Computed values

Calculations on a (10-11)-oriented surface of rhombohedral La$_6$Al$_7$ (space group R-3m, no. 166) (9.9-Å-thick slab) with r²SCAN yield a computed band-gap energy of 0.00 eV.